Simulation summary

Crystal; Space group; System; Method; Result
Ga7P2As3Sb2; P1; V_As[0] center (site 3 of 3), 28-atom simulation cell, with respect to the elemental phases; r2SCAN+rVV10; formation energy 3.4 eV
strontium vanadium oxide SrV2O6; C2/c; (001)-oriented surface, 8.4 Å thick; HSE06 hybrid DFT; electron affinity 3.4 eV